Calculated properties

compound & space group & case & theory & remark & result \\
\hline
amorphous ternary oxide containing indium and zinc in a mole ratio of 5 to 1 & - & O atom (bonded to 3 In and 1 Zn; 3.35 Å from the defect) at an O vacancy holding two H (charge 0; as two H on metals; the missing O was bonded to 3 In; nearest metals In at 2.0 Å, In at 2.1 Å, In at 2.3 Å, In at 2.8 Å and In at 3.3 Å) & LAK on r2SCAN geometries & such values missed their lab check; a learned potential made the glass; the sign means little, as η is near 1 & NQCC C_Q for ¹⁷O 2.05 MHz \\
bare Mo(110) & - & reaction SiH3(NiPr2) → SiH3* + NiPr2* (SiH3(NiPr2) = (diisopropylamino)silane) at a full inhibitor layer of butanethiol (bound by BuSH → C4H9S* + ½ H2; 5.9 per nm²), 1.54 nm² cell & r2SCAN+rVV10 & not checked against measurements; a structure isn't fully relaxed; from a constrained structure, not a true saddle; the inhibitors move aside, over an unknown barrier & transition-state level, with the zero of energy at the separated reactants 5.57 eV; activation barrier from the adsorbed state 5.99 eV; TS energy on the inhibited surface relative to that on the uninhibited surface, each at its best site 8.31 eV \\
the gas-phase dissociation RhCp(CO)(PH3)⁺ → RhCp(CO) + PH3⁺ & - & - & ωB97M-V//ωB97X-D3(BJ) & not checked against measurements; a ground state's spin is unsure & D(0 K) 5.08 eV \\
Si(100)-(2×1) with one H on each dimer atom and adsorbed F2 & - & coverage 0.85 per nm², reacted: split into 2 × F (on Si), 1 F-F bond opened & HSE06-D3//r2SCAN+rVV10 & not checked against measurements & reactive adsorption energy from the gas (negative if exothermic) -8.05 eV \\
H at the coincidence interface of Al(111) with Al2-terminated α-Al2O3(0001) & - & lowest-energy site, one solute atom per 0.83 nm², 3:1 surface unit cell match, twist angle 30°, Al2O3 strain 2.8% and 2.8% & r2SCAN & an idealized interface, with no sites tried inside the Al2O3; the interface's composition is only metastable & closest H-Al separation at the solute atom 1.75 Å; closest H-O separation at the solute atom 2.37 Å; site volume of the H solute from Voronoi tessellation 11.0 Å^3 \\
gaseous ZnEt(CF3) & - & name: ethyl(trifluoromethyl)zinc & ωB97M-V//ωB97X-D3(BJ) & - & VIE 9.93 eV \\
gaseous BH2(OiPr)⁺ & - & doublet, cation of: isopropoxyborane & ωB97X-D3(BJ) & - & boron–hydrogen distance (centre to ligand) 1.221 Å; d(B–O) 1.287 Å; H-B-H bond angle 117 degrees; minimum H-B-O angle 121 degrees; max. bond angle H-B-O 122 degrees \\
Al monovacancy on the Al termination of D022-type Al3Hf(001) & - & outermost atoms shifted to the lowest-energy configuration found without enlarging the as-cut cell & RPBE & the same calculation in r2SCAN missed its lab check on pure metals' adatoms & migration energy 0.41 eV; activation energy for diffusion (formation + migration), stoichiometric crystal at 300 °C 0.65 eV \\
gas-phase oxidative addition Ru(chd)(CO)2 + NH3 → RuH(NH2)(chd)(CO)2 & - & chd: 1,3-cyclohexadiene & ωB97X-D3(BJ) & - & net atomic charge of Ru in the product from Hirshfeld population analysis 0.31 e \\
surface-hydroxylated bixbyite-structured Y2O3(111) bearing 3.1 bridge-bonded OH per nm² & - & surface Y atom (bonded to 5 O; 1.4 Å below the adsorbate-free surface's top heavy atom) beside the adsorbed product of the step O-H* + HfCl4 → O-HfCl3* + HCl, surface coverage 0.52 nm⁻² & PBEsol ΔSCF on r2SCAN+rVV10 geometries & its lab check passed, but had no case like this; the product may have lower forms; less sure for a transition metal in a compound & Y 3d5/2 CLS relative to the substrate component 0.33 eV \\
unsupported 4-cation-layer slab model of the (11-20) surface of α-Ga2O3 (corundum, R-3c) & - & indices in the a, b, c = 5.0, 5.0, 13.4 Å setting, adsorbate-free & PBEsol on r2SCAN+rVV10 geometries & not checked against measurements & energy of the crystal that it was cut from relative to the bulk β (C2/m) phase 24.7 meV per cation \\
glassy InGaZnO4 & - & O atom (neighbours Zn at 1.88 Å (which has 4 O), Zn at 1.88 Å (3 O), In at 2.05 Å (5 O); 2.49 Å from the defect) at an O vacancy holding one H (charge +1; as H on metal; the missing O was bonded to 1 In, 1 Ga and 1 Zn; nearest metals Ga at 1.7 Å, Zn at 2.1 Å, In at 2.3 Å, Zn at 2.8 Å and Zn at 3.0 Å) & r2SCAN & not checked against measurements; a learned potential made the glass; without the cell's charged background, about 0.2 eV higher per unit of positive charge; with the core hole its sign may differ & initial-state O 1s core-level shift (CLS) from the mean O binding energy in the defect-free film -0.11 eV; initial-state chemical shift of the O 1s XPS binding energy from the same atom's defect-free value 0.63 eV \\
amorphous In-Ga-Zn oxide (In:Ga:Zn = 3:1:2) & - & In atom (bonded to 5 O at 2.10 to 2.13 Å), defect-free, quenched sample 4 & HSE06 on r2SCAN geometries & such values missed their lab check, which had only other elements; a learned potential made the glass & C_Q(¹¹⁵In) 327 MHz \\
hexagonal La2O3 & P-3m1, trigonal & oxygen divacancy, charge +1, spin 1/2, on the O site with 6 La at a mean 2.73 Å and the O site with 4 La at a mean 2.39 Å, about Cs symmetry, nucleus: La with 6 O at 2.32 to 2.76 Å, 6.82 Å from the atom with the most spin, mean of 2 alike & PBEsol on HSE06 geometries & hardly checked against measurements for such a metal; the orbital term is left out, and may be large; the isotropic part lacks core polarization & ¹³⁹La Fermi contact hyperfine coupling 79.1 MHz; anisotropic ¹³⁹La hyperfine coupling constant b (A∥ = a + 2b) 12.7 MHz \\
WSi2 & I4/mmm & (110) surface, C11b structure, 15.9 Å slab, relaxed in the 1×1 cell, cut between atomic planes 2.27 Å apart, with W and Si outermost on both sides, for the W atom 2.33 Å below the outermost atom & r2SCAN & - & z − z_bulk (z along the outward surface normal) -0.03 Å; magnitude of the lateral shift from the unrelaxed bulk position 0.00 Å; Bader charge 0.12 e; minimum W-Si distance 2.587 Å \\
single Cu adatom at an A-type step on Cu(111) with 50% Ru in the edge row, at every other site & - & - & PBEsol & the same calculation in r2SCAN+rVV10 missed its lab check on barriers; the added element's arrangement is assumed & terrace hopping barrier, upper terrace 0.094 eV; Ea for hopping along the step foot 0.450 eV; step-edge crossing barrier for a downward hop, referenced to the adatom at the upper edge 0.400 eV; EES (hopping), descent saddle relative to terrace saddle 0.137 eV; Ea for step descent by exchange (initial state at the upper step edge) 0.145 eV; Ehrlich–Schwoebel barrier for exchange (step-descent saddle energy minus terrace saddle energy) -0.118 eV \\
an isolated pair of neutral Mn and Cs atoms & - & lowest electronic state found, positive if the Cs end is positive & scalar-relativistic r2SCAN & - & dipole moment at R = 0.7 Å 0.81 D; dipole moment at R = 0.8 Å 2.74 D; dipole moment at R = 0.9 Å 1.23 D; dipole moment at R = 1 Å 1.25 D; dipole moment at R = 1.1 Å 1.31 D; dipole moment at R = 1.2 Å 0.10 D \\
bare monoclinic ZrO2(-111) & - & surface O atom (bonded to 2 Zr, and to Cl of the adsorbate; 0.1 Å above the adsorbate-free surface's top heavy atom) beside reacted Cl2 (split into Cl (on O) and Cl (on Zr)), coverage 0.75 per nm² & r2SCAN+rVV10 & other products may be lower & d(O–Zr) 2.24 Å; surface–adsorbate O–Cl bond length 1.68 Å \\
Ge & Fd-3m, cubic & 1/2[1-10](111) slip, glide-type plane, not shuffle & r2SCAN & not checked against measurements & unstable stacking fault energy γ_usf with in-plane relaxation also allowed 1661 mJ/m²; fractional slip displacement at the energy maximum, with lateral as well as normal relaxation 0.25 \\
amorphous In-Ga-Zn oxide (In:Ga:Zn = 1:2:1) & - & O atom (neighbours Ga at 1.86 Å (which has 4 O), Zn at 1.99 Å (4 O), In at 2.24 Å (5 O)), defect-free, quenched sample 3, 1 eV broadening, energy scale calibrated to ZnO's measured peak & r2SCAN with half a core hole & not checked against measurements; a learned potential made the glass & O K-edge absorption intensity at the top of peak 1 of 3 (as a cross section) 1.28 Mb; O K-edge XAS intensity at the top of peak 2 of 3 (as a cross section) 1.02 Mb; σ_peak (O K-edge XAS, peak 3 of 3) 0.37 Mb \\
the reaction H2* → 2 H* on Ru(0001) precovered with 1.9 acac per nm² & - & 1.59 nm² cell, acac: acetylacetonate & r2SCAN+rVV10//rev-vdW-DF2 & the same calculation in rev-vdW-DF2 missed its lab check on clean surfaces' barriers; the clean surface's cell may differ in width & TS energy shift, covered minus clean surface, gas-referenced 0.30 eV \\
gaseous MoF3(NH2) & - & name: amidotrifluoromolybdenum & ωB97M-V without VV10//ωB97X-D3(BJ) & not checked against measurements & mean static electronic polarisability 7.17 Å^3 \\
half-Heusler MgCuBi & F-43m & r2SCAN structure & r2SCAN & - & areal ballistic conductance for transport normal to the (001) plane 0.208 ×10¹⁵ S/m²; areal ballistic conductance for transport normal to the (110) plane 0.212 ×10¹⁵ S/m²; areal ballistic conductance for transport normal to the (111) plane 0.216 ×10¹⁵ S/m² \\
Ge-doped 4H-SiC (P6₃mc, 3.0×10²¹ cm⁻³, 6.25% of Si sites substituted) & - & charge-neutral periodic doping, hexagonal site bonded to 4 carbon atoms, cell fixed to the undoped r2SCAN lattice, dopant site symmetry 3m, no spin-orbit interaction & HSE06 on r2SCAN geometries & not checked against measurements; another form is close in energy, and other methods may prefer it & electron–dopant scattering potential (rms matrix element × cell volume) for states 1.18 Å⁻¹ apart and 0.00 eV from the band edge 10 eV Å³ \\